DFT-HSE06 gives Be(Si) in zinc-blende SiC (ground-state configuration in each charge state) (remark: not checked against measurements) a relaxation volume (charge -2, Fermi level at the valence band top) of -0.3 Å³, a relaxation volume (charge -2, Fermi level at the conduction band bottom) of 0.5 Å³, a slope of the formation energy with tensile biaxial strain in the (001) plane (charge -2, Fermi level at the valence band top) of 7 meV/% and a slope of the formation energy with tensile strain under uniaxial stress along [110] (charge -2, Fermi level at the valence band top) of 3 meV/%.